[PBEsol on HSE06 geometries] monoclinic hafnium dioxide, Ti substitutional on Hf next to an O vacancy, charge -1, spin 1/2, on the O site with 3 Hf at a mean 2.08 Å, about C1 symmetry, nucleus: Hf with 7 O at 2.05 to 2.24 Å, 3.55 Å from the atom with the most spin (remark: hardly checked against measurements for such a metal; the isotropic part lacks core polarization): isotropic ¹⁷⁷Hf hyperfine coupling a = 7.93 MHz, axial ¹⁷⁷Hf hyperfine coupling b (A∥ = a + 2b) = -0.22 MHz